DFT results

* hydroxylated α-Al$_2$O$_3$(0001), with 15.3 bridging OH per nm², reaction O-H* + O-B(OH)2* → (O)2B(OH)* + H2O (condensation; following O-H* + BCl3 → O-BCl2* + HCl and then O-BCl2* + H2O → O-BCl(OH)* + HCl and then O-BCl(OH)* + H2O → O-B(OH)2* + HCl; the grafted B is bonded to one O of the surface), 1.37 nm² supercell: rev-vdW-DF2//r²SCAN+rVV10 (remark: not checked against measurements) E$_a$ 1.64 eV, E(TS) − E(adsorbed products) 0.37 eV
* (010) surface of fluorinated β-Ga$_2$O$_3$, 11.6 F atoms/nm², ligand transfer F* + AlCl(CH3)2 → Cl* + AlF(CH3)2, which hands Cl to a top Ga atom (originally bonded to 3 F and 2 O), 1.37 nm² surface cell: rev-vdW-DF2//r²SCAN+rVV10 (remark: r2SCAN+rVV10 missed its lab check on barriers; a higher saddle may lie on the way; a lower path may exist; the surface is metastable, as it has a lower form) E(TS) − E(adsorbed state) 0.39 eV, energy of the TS referenced to the separated reactants -1.60 eV, reverse reaction barrier with the products still adsorbed 0.30 eV
* vitreous ZrO$_2$, reaction Zr-O + H2S → Zr-SH + H-O of one molecule with one Zr-O bond, a single bond of length 2.23 Å selected for low TS energy, target Zr bound to 6 O, departing O bound to 4 Zr at 96°, 100° and 121° from the bond: r²SCAN on r²SCAN+rVV10 geometries (remark: barely checked against measurements; a learned potential made the glass; other bonds change too; probably about 0.2 eV too low, to judge by coupled cluster on molecules; the search is unsure in glasses with a metal; includes the molecule's move from another atom, where it may react more easily; the attacked bond doesn't fully break) activation energy relative to the molecule's lowest-energy state next to the bond 0.19 eV
* bare Ge(100), with buckled dimers (p(2×2)), reaction SiH3(NiPr2) → SiH3* + NiPr2* (dissociative adsorption), 1.28 nm² surface cell: HSE06-D3(BJ)//r²SCAN+rVV10 (remark: r2SCAN+rVV10 missed its lab check on barriers) barrier height referenced to the adsorbed state 0.72 eV, apparent barrier referenced to separated reactants -0.40 eV, reverse barrier 0.82 eV, maximum uphill energy along the reaction pathway, from any state to any later one 0.72 eV
* amorphous SiO2 of ordinary density, built by bond switching, reaction Si-O + H2 → Si-H + H-O of one molecule with one Si-O bond, at the bond with the lowest transition state found: PBE0-D3(BJ) on r²SCAN+rVV10 geometries (remark: barely checked against measurements; the glass is a bond-switching model; probably about 0.2 eV too low, to judge by coupled cluster on molecules; the attacked bond doesn't fully break) activation energy relative to the molecule's lowest-energy state next to the bond 1.94 eV
* H-covered AlN(000$\bar{1}$) surface, reaction AlCH3(g) + H* → AlH(CH3)* (insertion in a surface bond) at a surface N atom, θ(H) = 3/4 of atop sites, 1.00 nm² surface cell: HSE06-D3(BJ)//r²SCAN+rVV10 (remark: not checked against measurements) E$_{act}$ (adsorbed reactants → TS) 0.94 eV, E(TS) − E(separated reactants) -0.82 eV, reverse barrier 2.19 eV
* clean monoclinic HfO$_2$($\bar{1}$11), reaction WF5* → WF4* + F* (further dissociation; following WF6 → WF5* + F*; the grafted W is bonded to two O of the surface), 1.31 nm² surface cell: r²SCAN+rVV10 (remark: not checked against measurements; the saddle may be that of another motion) activation energy E$_a$ 0.36 eV, reverse barrier 1.06 eV, maximum uphill energy along the reaction pathway, from any state to any later one 0.36 eV
* F-terminated Si(100)-(2×1) (one F per dimer atom), etch step F2(g) → F (on a further Si) + F (on the site's neighbour Si and the site's own Si), with the surface's Si-Si (the named bond) parted (the first reaction of F2 near the Si-Si back bond of (*Si)2(*SiF)SiF; biaxially strained by -2%), 1.14 nm² surface cell: rev-vdW-DF2//r²SCAN+rVV10 (remark: r2SCAN+rVV10 missed its lab check on barriers; another bond may react more easily) E$_{act}$ (adsorbed reactants → TS) -0.02 eV, ΔE‡ measured from the separated reactants -0.18 eV, reverse barrier 5.32 eV, largest energy rise from any state to a later one on the reaction profile (overall barrier) 0.00 eV